We ran vdW-DF2 on the neutral H interstitial in beta-quicksilver (32-atom cell, chemical potentials of the pure elements) (remark: doubtful: it includes the strain energy of another functional's geometry) and found that its formation energy is 1.6 eV. We ran vdW-DF3-opt2 on a film, in (001) orientation, of Rh₂B (with a thickness of about 8 Å) and found that its work function is 5.4 eV. We ran SevenNet-l3i5+D3(BJ) (machine-learned potential) on Br on the Te site (site 3 of 6) in InBiSb₂Te₆ (space group #8) (1 in every 18 substituted) and found that its substitution energy is -0.8 eV. When Al on the Sn site in Sn₂HgSr₄ (space group #166) (1 in every 8 substituted) is calculated with r2SCAN+rVV10, the theoretical gap between filled and empty levels is 0.000 eV. We ran HISS on Hg₂MgSTe₂ (space group #1) and found that its bulk modulus is 48 GPa. When the (010) CoLaC surface (space group #14) (slab thickness = 6.2 Å) is calculated with r²SCAN, the ionization energy is 2.4 eV. We ran r²SCAN on Hf₈CN₄ (space group #166) and found that its lattice constant a is 6.414 Å and its lattice constant c is 15.78 Å. When the (001) Ni₇Co₄Fe surface (space group #2) (slab thickness = 12.0 Å) is calculated with GGA-PBEsol, the surface energy is 2.4 J/m². When the neutral H interstitial in IrTiGe (space group #62) (24-atom host supercell) is calculated with HSE, the density of states within about 0.4 eV of the Fermi level is 0.475 states/eV per atom. We ran GGA-PBEsol on Re on the Cu site in B2 CuPd (space group #221) (1 in every 16 substituted) and found that its substitution energy is 0.9 eV. When a neutral O interstitial in PdPtGe (space group P4/nmm) (24-atom cell, from the pure elements) is calculated with r²SCAN, the formation energy is -0.3 eV. We ran GGA-PBEsol on a neutral S vacancy defect in UAsS (space group #129) (24-atom host supercell) and found that its density of states within about 0.4 eV of the Fermi level is 1.765 states/eV per atom, its spin polarisation near the Fermi level is 66.75 %, its net spin moment of the cell is 18.71 μB and its largest spin moment on one atom is 1.981 μB. We ran r2SCAN+D4 on a neutral Cu interstitial in BaSe2O5 (space group C2/c) (32-atom cell) and found that its net spin moment of the cell is 1 μB and its largest spin moment on one atom is 0.176 μB. When Te substituting for S (site 1 of 3) in Cu3PS4 (space group Pmn21) (1 in 16) is calculated with HSE, the theoretical widest gap near the Fermi level is 1.846 eV and the theoretical gap between filled and empty levels is 1.846 eV. We ran SevenNet-0 (machine-learned potential) on Sn₂Hg₂Ag₄Se₇S (space group #6) and found that its shear modulus (Hill average) is 8.32 GPa, its Young's modulus (Hill average) is 23.36 GPa, its highest zone-centre vibration of the computed cell is 289.4 cm⁻¹, its energy of mixing from Ag2HgSnSe4 and Ag2HgSnS4 in the Pmn21 structure is 0.270 meV/atom, its Poisson's ratio (Hill average) is 0.403 and its longitudinal speed of sound in a polycrystal is 2.927 km/s. We ran r²SCAN on a neutral Sc vacancy defect (14-fold site) in Sc₅Si₂As (space group #69) (32-atom host supercell) and found that its mean outward shift of the defect site's first shell of neighbours is -0.035 Å and its largest shift of a host atom is 0.147 Å. When the (110) W₅V₄Nb surface (space group #123) (slab thickness = 4.4 Å) is calculated with vdW-DF2, the work function is 4.8 eV. We ran HSE on GaScSi₂O₇ (space group #5) and found that its electron effective mass is 0.61 electron masses. When Ti3W2Zn (space group P4/mmm) is calculated with GGA-PBEsol, the volume is 15 Å³ per atom. When the (010) facet of ZnSe (zinc monoselenide) (space group #59) (slab thickness = 6.1 Å) is calculated with PET-OMAD-S (machine-learned potential), the surface energy is 0.2 J/m². When ZnSe (F-43m) is measured, the surface energy is 0.6 J/m² ((110) face, fracture energy, fracture experiments). We ran r²SCAN on a neutral Nb vacancy defect (14-fold site) in Nb₆CP₂ (space group #12) (27-atom cell, chemical potentials of the pure elements) and found that its formation energy is 3.4 eV. When In₃Y₉N₂ (space group #164) is calculated with HISS, the density of states within about 0.4 eV of the Fermi level is 0.645 states/eV per atom. When the (100) surface of Rb2NiCl5 (space group I4mm) (7.0 Å film) is calculated with GGA-PBEsol, the electron affinity is 5.5 eV. When the (100) surface of Ag3AsSe4 (space group Pmn21) (15.9 Å film) is calculated with revTPSS (remark: doubtful: it includes the strain energy of another functional's geometry), the surface energy is 0.2 J/m². We ran HSE on CrHf₄N₄ (space group #87) and found that its theoretical band gap is 0.0 eV. When Rh6NiAl5 (space group Cmmm) is calculated with SevenNet-l3i5 (machine-learned potential) (remark: without LO-TO splitting), the highest zone-center phonon is 385 cm⁻¹. When the (001) surface of Pd2Ge3 (space group Pnma) (12.6 Å film) is calculated with GGA-PBEsol, the density of states within about 0.2 eV of the Fermi level is 0.338 states/eV per atom. We ran GGA-PBEsol on SrLa5Ag6 (space group Cmmm) and found that its elastic Debye temperature is 172.3 K. We ran MACE-MPA-0 (machine-learned potential) on PtZn3 (space group Pmmn) and found that its bulk modulus is 124 GPa. When the (101̄0) Cu₅Au surface (space group #189) (slab thickness = 11.7 Å) is calculated with r²SCAN, the work function is 4.4 eV. When Al on the Ga site in GaZr₄Sb (space group #124) (1 in every 4 substituted) is calculated with GGA-PBEsol, the density of states within about 0.4 eV of the Fermi level is 0.682 states/eV per atom. We ran GGA-PBEsol on the (112̄0) TlRuF₆ surface (space group #166) (slab thickness = 11.6 Å) and found that its largest spin moment on one atom is 1.708 μB.